Simulation summary

BaSrPt2Ga2Sn4 (space group Amm2) was studied in AM05, where its E_f equals -0.7 eV/atom.
InGa2BSb4 (space group R3m) was studied in r2SCAN+rVV10 (remark: doubtful: it includes the strain energy of another functional's geometry), where its E_f equals 0.1 eV/atom.
RbHI2 (space group C2/c) was studied in rVV10, where its E_f equals -1.0 eV/atom.
Within N12, TaTi₂Mo₃Al₂ (space group C2, No. 5) is found to have an E_f of -0.3 eV/atom.
Within PBEsol+D3(BJ), Mg₂Cd₅S₇ (space group R3m, No. 160) is found to have an E_f of -0.9 eV/atom.
Within DFT-PBEsol, Mg2Cu3Bi (space group R-3m) is found to have an E_f of 0.0 eV/atom.
CdHfO₃ (space group Cmcm, No. 63) was studied in DFT (LDA) (remark: doubtful: it includes the strain energy of another functional's geometry), where its E_f equals -2.7 eV/atom.
Within DFT (r2SCAN), Sr₂PdAgP₂ (space group P-6m2, No. 187) is found to have an E_f of -1.0 eV/atom.
Sc₃VO₄Cl₄ (space group Fmm2, No. 42) was studied in r2SCAN+D3(BJ), where its E_f equals -3.0 eV/atom.
Within MACE-MPA-0+D3(BJ) (machine-learned potential), Hf₂ThO₃I₆ (space group Cm, No. 8) is found to have an E_f of -2.2 eV/atom.
AuInSb2 (space group Pmm2) was studied in DFT (r2SCAN), where its E_f equals 0.2 eV/atom.
ScAl₃C₃ (space group P6₃/mmc, No. 194) was studied in PET-MAD-S 1.6 (machine-learned potential), where its E_f equals -0.5 eV/atom.
Hf₂CuAl (space group Pmmm, No. 47) was studied in DFT-PBEsol, where its E_f equals -0.2 eV/atom.
Within N12, AuCuS (space group Cmcm, No. 63) is found to have an E_f of 0.0 eV/atom.
AgHgInSe₃ (space group Cm, No. 8) was studied in PET-OMat-S (machine-learned potential), where its E_f equals -0.3 eV/atom.
HfW2TiO8 (space group Cmmm) was studied in DFT (LDA), where its E_f equals -2.9 eV/atom.
Ga₂In₂As₃Sb (space group Fmm2, No. 42) was studied in DFT (LDA), where its E_f equals -0.2 eV/atom.
Within PET-OMat-S (machine-learned potential), Ni4In5Sn3 (space group P-43m) is found to have an E_f of -0.2 eV/atom.
Within DFT-PBEsol, TaTi3C2 (space group P-3m1) is found to have an E_f of -0.7 eV/atom.
Ta₃Mo₅ (space group Cmmm, No. 65) was studied in DFT (r2SCAN), where its E_f equals -0.2 eV/atom.
In₃GaP₂Sb₂ (space group Cm, No. 8) was studied in PET-OMat-S+D3(BJ) (machine-learned potential), where its E_f equals -0.1 eV/atom.
Ti₃TaSn₂ (space group P-3m1, No. 164) was studied in r2SCAN+SOC, where its E_f equals -0.3 eV/atom.
Within hybrid DFT (HSE06), Sn₂SiGeSe₆ (space group R3, No. 146) (remark: doubtful: it includes the strain energy of another functional's geometry) is found to have an E_f of -0.2 eV/atom.
Ag₂HfBr₄Cl₂ (space group C2/m, No. 12) was studied in DFT (LDA), where its E_f equals -1.2 eV/atom.